Calculated properties

Calculations on the bond-breaking step MoO<sub>2</sub>Br<sub>2</sub>* → MoO<sub>2</sub>Br* + Br* on bromine-precovered molybdenum (110), 5.3 Br nm⁻² (cell cross-section 1.12 nm^2) with harmonic transition-state theory on rev-vdW-DF2 (remark: this method missed its lab check on clean surfaces' barriers; the barrier may be too high, as the path starts above the reactants' lowest state; the layer rearranges into a higher form than its reference, and a lower one may exist; may be too fast, as any rise to the separated fragments isn't counted) yield a log10 of the reactive sticking coefficient at 300 °C, neglecting site blocking by the layer of 0.0.